formula; functional; remark; result
the gas-phase reaction Fe(CO)4(NH3) → Fe(CO)3(NH3) + CO; ωB97M-V//PBE0-D3(BJ); "this method missed its lab check; unsure, as CCSD(T) disagrees; a ground state's spin is unsure"; "BDE at 298 K 93.8 kJ/mol; ΔG (298 K, 1 bar) 39 kJ/mol; ΔG (500 K, 1 bar) 2 kJ/mol; ΔG (700 K, 1 bar) -34 kJ/mol"
the gas-phase reaction InCl3(NH2Me) → InCl3 + MeNH2; CCSD(T)//PBE0-D3(BJ); -; BDE at 298 K 137.2 kJ/mol